Computed values

YBiO2I2 (P4mm); LDA; mean atomic volume 22.9 A^3/atom
Ag2CdSiTe4 (I-42m); HSE12; mean atomic volume 31.5 A^3/atom